{"formula": "NH/TiN(111) (1 ML, bulk-continuation N sites)", "case": "Cl atom (no bond to the surface; accepting 3 H bonds from N) of reacted HCl (split into Cl (with no bond to the surface) and H (on N)), adsorbate coverage of 1.08 per nm²", "xc": "RPBE ΔSCF on r²SCAN+rVV10 geometries", "remark": "its lab check passed, but had no case like this; an idealized termination; other products may be lower", "E_B(Cl 2p3/2) (E_F = 0, calibrated to one experimental line) [eV]": 197.03}
{"formula": "amorphous HfO₂ bearing 6.7 OH groups per square nanometer", "case": "Cl atom (in Cl4Ta; bonded to Ta; one of 2 alike) of the adsorbed product of the step O-H* + TaCl5 → O-TaCl4* + HCl, adsorbate coverage of 0.84 per nm²", "xc": "PBEsol ΔSCF on r²SCAN+rVV10 geometries", "remark": "its lab check passed, but had no case like this; one small patch, and a learned potential made the glass; the product may have lower forms", "BE(Cl 2p3/2) relative to E_vac of the surface prior to adsorption (single-line experimental calibration) [eV]": 203.44}